Within r²SCAN on HSE06 geometries, a Mo_Ge center in rutile germania (charge +1, spin 1/2, about D2h symmetry, nucleus: O with 3 Ge at 1.87 to 1.91 Å, 4.42 Å from the atom with the most spin, mean of 8 alike) (remark: in a test radical the isotropic part was over 25% off the all-electron value) is found to have a ¹⁷O Fermi contact term of -1.04 MHz and a ¹⁷O anisotropic hfi parameter (A∥ − a)/2 of -0.43 MHz.

An O atom (bonded to 2 In and 1 Zn; to 2 In and 2 Zn without the defect; 2.54 Å from the defect) at an O vacancy holding one H (charge +1; as H on metal; the missing O was bonded to 3 In and 1 Zn; nearest metals Zn at 2.0 Å, In at 2.1 Å, In at 2.2 Å, In at 2.8 Å and In at 3.5 Å) in amorphous ternary oxide containing indium and zinc in a mole ratio of 2 to 1 was studied in r²SCAN (remark: such values missed their lab check; a learned potential made the glass), where its electric quadrupole coupling constant C_Q of the O-17 nucleus equals 4.88 MHz and its EFG asymmetry parameter η equals 0.48.

The band of the Si-O stretch of OH bonded to Si (the higher in wavenumber of 2 such; one mode per cell) at the reacting site before the step O-H* + HfCl4 → O-HfCl3* + HCl on Si(111) with a full monolayer of OH groups in on-top sites (lateral cell size 1.2 nm²) was studied in r²SCAN+rVV10 (remark: not checked against measurements; an idealized termination), where its IR band intensity per simulation cell (electric field along the surface normal) equals 320 km/mol.

Within HSE06, the (Be_Ga + F_N) complex in gallium nitride (total magnetic moment 1 μB for q = 0 and 0 μB for q = -1) (remark: one charge is never the lowest (negative U)) is found to have a charge-state transition level (0/-) referenced to the VBM of 2.69 eV and a charge-state transition level (0/-) under the CBM of 0.52 eV.